First-principles data

alpha-Si₃N₄, Ir_Si defect, on the 6c site with 4 N neighbours at a mean 1.74 Å | hybrid DFT (HSE06) | nearest-neighbour Ir–N distance, charge state -2 2.02 Å | off-center displacement of Ir (charge state -2) 0.47 Å | nearest-neighbour Ir–N distance, charge state -3 1.99 Å | off-center displacement of Ir (charge state -3) 0.61 Å | nearest-neighbour Ir–N distance, charge state -4 2.03 Å | off-center displacement of Ir (charge state -4) 0.71 Å